polar o-phase (Pca21) Hf$_{0.5}$Zr$_{0.5}$O$_{2}$ (111) film with 5 layers of metal ions and vacuum on both sides, polar axis c, Hf and Zr in alternate planes, with 2 × (F⁻ added on the positive face and O replaced by F on the negative face) per 45 Å² cell | one-shot HSE06 on r²SCAN+rVV10 orbitals and geometries (remark: not checked against measurements; the k-mesh can miss a band edge) | EA (positive polar face): 1.84 eV
nonpolar o-phase (Pbcn) HfO$_{2}$ (111) film with 5 layers of metal ions and vacuum on both sides, indexed on a 4.9 × 5.7 × 5.2 Å cell, at -1.5% biaxial strain, bare | one-shot HSE06 on r²SCAN+rVV10 orbitals and geometries (remark: not checked against measurements; it may have no barrier to the lower form; only metastable; the k-mesh can miss a band edge) | electron affinity from the bulk band edge for the surface with the higher vacuum level: 1.79 eV | electron affinity E$_{vac}$ − E$_{C}$ (bulk E$_{C}$, lower of the two faces' vacuum levels): 1.65 eV
m-ZrO$_{2}$ ($\bar{1}$01) slab in vacuum (P21/c, 8 cation layers), with 4 H2O taken up on each face per 35 Å² cell | one-shot HSE06 on r²SCAN+rVV10 orbitals and geometries (remark: not checked against measurements; some molecules are loosely bound and turn easily; sensitive to the arrangement of H; the k-mesh can miss a band edge) | electron affinity measured from the bulk E$_{C}$ to the mean of the two surface vacuum levels: 2.42 eV
free-standing brookite TiO$_{2}$(010) slab with 6 cation layers, indexed on a 9.2 × 5.4 × 5.1 Å cell, with 2 H2O taken up on each face per 47 Å² cell | one-shot HSE06 on r²SCAN+rVV10 orbitals and geometries (remark: not checked against measurements; sensitive to the arrangement of H; one-shot gaps come out too wide in this compound; the k-mesh can miss a band edge) | EA (average of both surfaces): 3.36 eV | calculated bandgap (counting any surface states): 4.57 eV